With r²SCAN + SOC, we obtain for p-type carriers in tetragonal AgGa₃As₂Se₂ in P4̄m2 (remark: The undoped crystal's own electrons and holes change the coefficient by 10 μV/K or more up to 10¹⁸ per cm³ at 600 K and up to 10¹⁹ at 900 K, and the second set's often at heavier doping and lower temperature too. Those values, of which some even have their sign reversed, hang on the gap, and on giving electrons and holes the same relaxation time. r2SCAN usually makes a gap too narrow. HSE06 gives these bands a gap of 0.87 eV) a thermoelectric power at 900 K and a carrier density of 1e+18 cm⁻³ of -156 μV K⁻¹, a thermoelectric power at 900 K and a carrier density of 1e+19 cm⁻³ of 262 μV K⁻¹, a thermoelectric power at 900 K and a carrier density of 1e+20 cm⁻³ of 311 μV K⁻¹ and a thermoelectric power at 900 K and a carrier density of 1e+21 cm⁻³ of 142 μV K⁻¹.
Calculations on In2Te3 in Imm2 with r²SCAN + SOC (remark: The undoped crystal's own electrons and holes change the coefficient by 10 μV/K or more up to 10¹⁸ per cm³ at 600 K and up to 10¹⁹ at 900 K, and the second set's often at heavier doping and lower temperature too. Those values, of which some even have their sign reversed, hang on the gap, and on giving electrons and holes the same relaxation time. r2SCAN usually makes a gap too narrow. HSE06 gives these bands a gap of 0.86 eV) yield a thermopower S (undoped, T = 300 K) of -550 μV K⁻¹, a thermopower S (undoped, T = 600 K) of -295 μV K⁻¹ and a thermopower S (undoped, T = 900 K) of -228 μV K⁻¹.